- ScPtBi [F-43m]: r2SCAN + spin-orbit coupling (remark: The undoped crystal's own electrons and holes change the coefficient by 10 μV/K or more up to 10¹⁹ per cm³ at 300 K, up to 10²⁰ at 600 K and up to 10²⁰ at 900 K, and the second set's often at heavier doping and lower temperature too. Those values, of which some even have their sign reversed, hang on the gap, and on giving electrons and holes the same relaxation time. HSE06 gives these bands no gap) equilibrium electron-hole pair density of the undoped crystal at 300 K 5.9e+18 per cm³, equilibrium electron-hole pair density of the undoped crystal at 600 K 1.9e+19 per cm³, equilibrium electron-hole pair density of the undoped crystal at 900 K 4.2e+19 per cm³